At the r2SCAN level, Al substituting for Co at the coincidence interface of Si-terminated CoSi2(111) with Ru(0001) (one solute atom per 0.86 nm², matched at 7:13 surface cells, rotated by 5.2°, Ru strained by 2% and 2%) (remark: not checked against measurements; an idealized interface, with no sites tried inside the Ru; the conductor would break within itself first) shows a free-surface segregation energy from a substitutional site in bulk CoSi2 (negative if bound) (solute on the Ru fracture surface) of -1.44 eV.